Simulation summary

Crystal, Symmetry, Case, Theory, Remark, Surface energy [J/m²]
Ga5CoSm(102), P4/mmm, without spin polarization, DFT-r2SCAN, -, 1.2
La4Pt6O19, Pn-3, (111) surface, DFT-r2SCAN, -, 1.3
Os10Ta3Hf2Sc5(01-15), R-3m, -, DFT-r2SCAN, -, 3.1
Ga5CuO8(311), F-43m, -, DFT-r2SCAN, -, 1.0
ZnZr2C(10-10), P63/mmc, -, DFT-r2SCAN, -, 1.4
Sn3AgTe4(310), Pm-3m, -, DFT-r2SCAN, perhaps lowered by a distortion, 0.3
Ni2BaP4(013), Fddd, without spin polarization, DFT-r2SCAN, -, 0.7
TiMoN2, Pmm2, (101) surface, DFT-r2SCAN, -, 2.9
TaSc2S6(10-1), C2/m, -, r2SCAN+D4, -, 0.2
RhRu2Ge3(010), P212121, -, DFT-r2SCAN, -, 1.4
Zr3TeO8(100), P21/c, -, DFT-r2SCAN, -, 0.1
CoFe2(0001), P-3m1, -, DFT-r2SCAN, -, 2.9